DFT results

[PBEsol ΔSCF on r2SCAN+rVV10 geometries] Ge(100)-(2×1) with every dimer capped by one OH and one H, the OH groups aligned on one side of the row, surface Ge atom (bonded to O and 2 Ge, and to O of the adsorbate; 1.6 Å below the adsorbate-free surface's top heavy atom) beside reacted RuO4 (turned into HO4Ru (with H from the slab, on Ge)), surface coverage 0.78 nm⁻² (remark: its lab check passed, but had no case like this; a 3p hole stands in for the 3d one; other products may be lower): Ge 3d5/2 BE (vs. E_vac of the adsorbate-free surface, one-point calibration to experiment) = 34.80 eV, E_B(Ge 3d5/2) − E_B(substrate Ge 3d5/2) = 0.93 eV